Simulation summary

full-Heusler Ru2MnGe, (110)-oriented surface, top layer Ru2MnGe, then Ru2MnGe by r²SCAN -> Δz of surface Ge (positive away from the slab center) 0.05 Å, Δz of surface Ru (positive away from the slab center) -0.12 Å, Δz of surface Mn (positive away from the slab center) 0.09 Å
Th3Si2 in P4/mbm, (201)-oriented surface, top layer Si, then Th by r²SCAN -> Δz of surface Si (positive away from the slab center) -0.17 Å
Cu2HgSiTe2Se2 in Fmm2, (010)-oriented surface, top layer a half layer of Cu, then Te by r2SCAN+rVV10 -> Δz of surface Cu (positive away from the slab center) -0.98 Å
BaAg2MnV2O8 in P-3, (0001)-oriented surface, top layer a half layer of Ba, then O by r2SCAN+U -> Δz of surface Ba (positive away from the slab center) -0.27 Å
Sr2GeSe2S2 in Ama2, (100)-oriented surface, top layer a half layer of Sr, then Se by r2SCAN+rVV10 -> Δz of surface Sr (positive away from the slab center) -0.38 Å
Bi2O2S in Pnnm, (100) surface, ending in O over Bi and S by r²SCAN -> Δz of surface O (positive away from the slab center) -0.10 Å
wurtzite InSb in P63mc, (11-20) surface, ending in InSb over InSb by r2SCAN+rVV10 -> Δz of surface In (positive away from the slab center) -0.57 Å, Δz of surface Sb (positive away from the slab center) 0.26 Å
Pd7Ga3 in C2/m, (11-2) surface, ending in Pd2Ga over Pd by r²SCAN -> Δz of surface Pd (positive away from the slab center) -0.09 Å, Δz of surface Ga (positive away from the slab center) -0.05 Å
NbNiGe in Pnma, (001) surface, ending in Ni over Ge by r²SCAN -> Δz of surface Ni (positive away from the slab center) -0.20 Å
Dy2O3 in P-3m1, (10-11)-oriented surface, top layer a half layer of O, then Dy by r²SCAN -> Δz of surface O (positive away from the slab center) -0.54 Å
C14H14Cl2N4Pb in P2/c, (100)-oriented surface, top layer a half layer of Cl, then a half layer of Pb, H, a half layer of Cl and C by r2SCAN+rVV10 -> Δz of surface Cl (positive away from the slab center) -0.43 Å
YPt2Si2 in P4/nmm, (100) surface, ending in YPt2Si2 over YPt2Si2 by r²SCAN -> Δz of surface Y (positive away from the slab center) -0.15 Å
Ca2FeN2 in C2/m, (001)-oriented surface, top layer Ca, then N by r²SCAN -> Δz of surface Ca (positive away from the slab center) -0.03 Å
TaMnP in Pnma, (001)-oriented surface, top layer Mn, then P by r²SCAN -> Δz of surface Mn (positive away from the slab center) 0.12 Å
RhPtIn4 in P4/mmm, (101)-oriented surface, top layer 2 In, then RhPt by r²SCAN -> Δz of surface In (positive away from the slab center) -0.09 Å
Na2Hf(OH)6 in R-3, (10-11)-oriented surface, top layer H, then O and Na by r2SCAN+rVV10 -> Δz of surface H (positive away from the slab center) 0.43 Å
NiCo5S8 in F-43m, (110) surface, ending in half a plane of S over half a plane of Co, half a plane of S and NiCo3S4 by r²SCAN -> Δz of surface S (positive away from the slab center) -0.08 Å
Sc6C2NS3 in C2/m, (10-1)-oriented surface, top layer 3 Sc, then C2NS3 by r²SCAN -> Δz of surface Sc (positive away from the slab center) -0.15 Å
La2NiSb in Pnma, (001) surface, ending in La over Sb by r2SCAN+rVV10 -> Δz of surface La (positive away from the slab center) -0.09 Å
monoclinic TaS3 in P21/m, (10-1) surface, ending in S over 2 S by r2SCAN+rVV10 -> Δz of surface S (positive away from the slab center) 0.04 Å
La6SiP4 in Cmcm, (100) surface, ending in La6SiP4 over La6SiP4 by r2SCAN+rVV10 -> Δz of surface Si (positive away from the slab center) -0.57 Å, Δz of surface P (positive away from the slab center) -0.08 Å
RuP in Pnma, (001)-oriented surface, top layer P, then Ru by r²SCAN -> Δz of surface P (positive away from the slab center) -0.06 Å
Sc6FeSb2 in P-62m, (10-10)-oriented surface, top layer Sc, then Sb by r²SCAN -> Δz of surface Sc (positive away from the slab center) -0.23 Å
BaAs3 in C2/m, (001)-oriented surface, top layer Ba, then As by r2SCAN+rVV10 -> Δz of surface Ba (positive away from the slab center) -0.19 Å